Task: estimate the r²SCAN+rVV10 result for CsLaTe2Cl in P-3m1, No. 164.
Answer: calculated density 4.39 g cm⁻³, energy relative to competing phases 346 meV per atom and energy of cohesion 3.84 eV/atom